DFT results

bare W(110), surface W atom (bonded to H and 10 W; level with the adsorbate-free surface's top heavy atom; one of 2 alike) beside reacted PhSH (split into C6H5S (on W) and H (on W)), coverage 0.88 per nm²
functional: r²SCAN+rVV10
remark: other products may be lower
internuclear distance of the tungsten-hydrogen bond: 1.91 Å
minimum W–W bond length: 2.66 Å
longest W–W bond: 3.19 Å